HSE06+D3(BJ) run on rhombohedral Sb2Se3, atomically thin sheet, 1-layer-thick film finished: EA = 4.7 eV [experimental value: Sb2Se3 (Pnma): electron affinity = 4.15 eV]
DFT (PBEsol) run on Ge-III, (001) face, slab thickness 7.0 Å, H-passivated finished: EA = 3.7 eV
revPBE+D3(BJ) run on rhombohedral LaGaO3, (11-20) face, 8.4 Å thick finished: EA = 3.4 eV
r2SCAN meta-GGA run on SnGe [R-3m], (11-20) surface, 4.4 Å film, hydrogen-capped finished: EA = 3.5 eV